Simulation summary

MoOF adsorbed on Mo(110) precovered with 6.2 O per nm², 1.12 nm² cell by rev-vdW-DF2 (remark: the layer rearranges into a higher form than its reference, and a lower one may exist) => shortest bond from adsorbate Mo to surface Mo 2.45 Å, shortest bond from adsorbate O to surface Mo 2.08 Å, Mo-F bond length within the adsorbate 1.88 Å, Mo-O bond length within the adsorbate 1.92 Å